Simulation summary

Crystal & Symmetry & Functional & Hole effective mass (harmonic mean over directions) [m₀] \\
\hline
Mg3CdZn4O8 & Pm & PBE+D4 & 0.675 \\